Ca3CoRhO6 (No. 15) / r²SCAN+U / calculated density 4.81 g/cc / E_compound − E_competing phases 20 meV atom⁻¹